formula, theory, remark, result
gas-phase reaction AlH2(NiPr2) → AlH + HNiPr2, ωB97M(2)//PBE0-D3(BJ), not checked against measurements; the program warned about an electronic state, activation enthalpy at 298 K (one step) 277.0 kJ/mol
the gas-phase protolysis SiHCl3 + HN(CH3)2 → SiHCl2N(CH3)2 + HCl, PBE0-D3(BJ)//ωB97X-D3(BJ), the same calculation in ωB97M-V missed its lab check on activation energies; the saddle lies below the separated products, "activation enthalpy at 298 K (from separated reactants, singlet path) 7.7 kJ/mol"